Simulation summary

At the hybrid DFT (HSE06) level, ClHOSr (space group P63mc, No. 186) shows a computed VBM–CBM gap of 6.60 eV.